Computed values

Task: estimate the HLE17 result for a sheet of Cu2HfSe3 (P21/m) (2 layers).
Answer: VBM depth below vacuum 6.45 eV

Q: What does r2SCAN+SOC give for a (1 1 0)-oriented surface of ZnSnBi2 (I-42d) (slab thickness = 4.6 Å)?
A: The VBM depth below vacuum is 4.40 eV.